r²SCAN+rVV10 run on ordered MoS0.75Se0.25Te (P3m1, #156), +0.8% biaxial strain in the (0001) plane finished: cell volume per atom = 22.1 A^3/atom
DFT (r2SCAN) run on LaAgPt2Al2 (Cccm, #66) finished: cell volume per atom = 18.8 A^3/atom
PET-OMat-S (machine-learned potential) run on CaCd3ZnTe5 (R3m, #160) finished: cell volume per atom = 36.5 A^3/atom
DFT (r2SCAN) run on Al3B2P5 (Imm2, #44) finished: cell volume per atom = 16.7 A^3/atom